Calculated properties

| Formula | Space group | System | Theory | Remark | Result |
|---|---|---|---|---|---|
| TiTa2Sb | P42/mmc | - | LAK | - | density of states within about 0.4 eV of the Fermi energy 0.915 states/eV per atom |
| VZnGa₂ | I4̄m2 | - | PET-OMat-S (machine-learned potential) | - | incompressibility 105 GPa |
| HfZr₂Ga₂ | P4/mbm | - | vdW-DF3-opt1 | - | density of states within about 0.4 eV of the Fermi energy 1.041 states/eV per atom |
| Pt₂In₃ | P3̄m1 | - | DFT (PBEsol) | - | density of states within about 0.4 eV of the Fermi energy 0.235 states/eV per atom |
| Sr2SnO4 | P42/ncm | P substituting for O (site 2 of 3), 1 in 16 | mBEEF | - | total magnetization of the cell 1 Bohr magnetons; max. atomic spin moment m_s 0.360 Bohr magnetons |
| MgPb₂Se₃ | P3̄m1 | point defect Br_Se (site 3 of 4), on 1 of 18 sublattice sites | DFT (r2SCAN) | - | a 4.149 Å; lattice constant c 21.41 Å; average of the 6 shortest interatomic distances from the doping site 3.225 Å; relative variation of the volume per atom 0.547 % |
| Sr₂UNiO₆ | Fm3̄m | - | DFT (PBEsol) | doubtful | magnetic moment per atom 0.20 μ_B/atom |
| Ba3ZnN2O | P4/mmm | (110) surface, 8.6 Å film | DFT (PBEsol) | - | E_vac − E_CBM 1.97 eV |
| (112̄0)-oriented Hg₃ZnTe₄ surface | R3m | 9.1 Å thin film | N12 | doubtful: it includes the strain energy of another functional's geometry | E_surf 0.07 J m-2 |
| Sc3RhIn3Sn2 | P31m | neutral Rh-on-In antisite, 27-atom cell | r²SCAN+rVV10 | - | density of states within about 0.4 eV of the Fermi energy 0.388 states/eV per atom |
| (1 1 0)-oriented thortveitite-type Co₂P₂O₇ surface | - | 10.0 Å thin film | DFT (r2SCAN) | - | E_surf 0.47 J m-2 |
| NiCuIn₃ | P3m1 | point defect Ge_In (next to 3 Cu, 6 In and 2 Ni), on 1 of 18 sublattice sites | DFT (r2SCAN) | - | a 4.465 Å; lattice constant c 5.247 Å; average of the 11 shortest interatomic distances from the doping site 2.892 Å; relative variation of the volume per atom -0.706 % |
| MgCu₂O₃ | Pmmn | - | DFT (r2SCAN) | - | density of states within about 0.4 eV of the Fermi energy 0.338 states/eV per atom |
| MgSe | Cm | - | DFT (PBEsol) | - | m_e* 0.19 m0 |
| Pd₂Au | I4/mmm | point defect Va_Pd⁰, supercell size: 27 atoms, chemical potential limit: Pd-rich | DFT (LDA) | doubtful: it includes the strain energy of another functional's geometry | E_form 1.67 eV |
| (1 1 0)-oriented Y₂PdAg surface | P4/mmm | 19.8 Å thin film | r²SCAN+rVV10 | - | vacuum work function 3.33 eV |
| LaPtAu₃ | Imm2 | - | DFT (r2SCAN) | doubtful: the cell and its end members may not have kept one structure | mixing enthalpy with respect to I4/mmm LaAu₄ and I4/mmm LaPt₄ -11.49 meV atom⁻¹ |
| ThNiAl | P6̄2m | - | MACE-MPA-0 (machine-learned potential) | - | cell volume per atom 19.4 A^3/atom |
| NiZnAs | P4/nmm | (001) surface, 22.1 Å film | DFT (LDA) | - | density of states within about 0.2 eV of the Fermi energy 0.502 states/eV per atom |
| SrZn2 | P6/mmm | In substituting for Zn, 1 in 24 | DFT (r2SCAN) | - | density of states within about 0.4 eV of the Fermi energy 0.660 states/eV per atom |
| (0 1 0)-oriented CaBiO₂Cl surface | P2₁/m | 4.1 Å thin film | DFT (LDA) | - | ionisation energy 6.56 eV |
| NaInSe₂ | R3̄m | point defect Pb_In, on 1 of 7 sublattice sites | DFT (r2SCAN) | - | a 4.024 Å; lattice constant c 20.90 Å; average of the 6 shortest interatomic distances from the doping site 2.919 Å; relative variation of the volume per atom 1.668 % |
| Ag₈Ga | I4/mmm | - | SevenNet-l3i5 (machine-learned potential) | - | VRH shear modulus G 15.81 GPa; E_Hill 44.69 GPa; elastic constant C11 110.3 GPa; elastic constant C12 68.59 GPa; elastic constant C13 77.88 GPa; elastic constant C33 101.6 GPa |
| CaPdAuGa₂ | - | thin (100)-oriented layer, film thickness ~8 Å, plane indexed on the ordered lattice, Cd replacing the outermost Au atoms | DFT (r2SCAN) | - | vacuum work function 3.95 eV |
| K₂H₆CoP₂O₈ | C2/m | point defect S_O (2-fold site), on 1 of 16 sublattice sites | DFT (PBEsol) | - | total magnetization of the cell 6 Bohr magnetons; max. atomic spin moment m_s 2.578 Bohr magnetons |
| Pt₆Ni₂Al | - | thin (001)-oriented layer, film thickness ~8 Å, plane indexed on the ordered lattice, Pd replacing the outermost Pt atoms | hybrid DFT (HSE06) | - | calculated bandgap energy 0.00 eV |
| Sr₂ZnTe₂F₂ | P4̄m2 | point defect Br_F (site 2 of 2), on 1 of 8 sublattice sites | DFT (r2SCAN) | - | substitution energy E_sub 4.02 eV |
| Ag₂Cr₃TaS₈ | P2/m | point defect Hᵢ⁰, 28-atom cell, chemical potentials of the pure elements | hybrid DFT (HSE06) | not the ground state; doubtful: it includes the strain energy of another functional's geometry | E_form 2.35 eV |
| (1 0 1)-oriented TaPt surface | P4/mmm | 13.8 Å thin film | HSE12s | - | density of states within about 0.2 eV of the Fermi energy 0.520 states/eV per atom |
| W₃Mo₂S₆Se₄ | Cm | 2D slab, 1-layer-thick film | HSE06+D3(BJ) | - | calculated bandgap energy 2.12 eV |
| velikite (Cu₂HgSnS₄) | - | point defect Ni_Cu, on 1 of 8 sublattice sites | DFT (PBEsol) | doubtful: the moment doesn't fit the electron count, so bands are partly filled on this k-mesh | total magnetization of the cell 0.849 Bohr magnetons; max. atomic spin moment m_s 0.517 Bohr magnetons |
| (1 0 0)-oriented Cs₃AuGe₄ surface | Pmmn | 14.2 Å thin film | hybrid DFT (HSE06) | - | E_surf 0.25 J m-2 |